First-principles data

[vdW-DF-cx] lanthanum bismuth aluminum oxide LaBiAl2O6 in P4/nbm, tetragonal: formation energy per atom = -3.03 eV per atom
[PBE+U] strontium lutetium vanadium oxide Sr2LuV3O8 in P4mm, tetragonal: formation energy per atom = -2.95 eV per atom
[GGA-PBEsol] Ga3AlAsSb3 in R3m, rhombohedral: formation energy per atom = -0.16 eV per atom
[SevenNet-0 (machine-learned potential)] sodium silver arsenide NaAg4As2 in R-3m, rhombohedral: formation energy per atom = -0.10 eV per atom